| formula | space group | theory | result |
|---|---|---|---|
| (110)-oriented Pt$_2$CuSi surface | Pnma, orthorhombic | r²SCAN | vacuum work function 5.07 eV |
| Li2Al2W3TeO16 | Cmm2 | r²SCAN | average volume per atom 10.3 Å³/atom |